With r2SCAN, we obtain for the Ca(Mg) defect in magnesium oxide (charge-neutral) a Ca–O distance to the 6 nearest O neighbors of 2.22 Å and a Ca–O bond-stretching stiffness for each of the 6 O atoms closest to Ca of 5.1 eV/Å².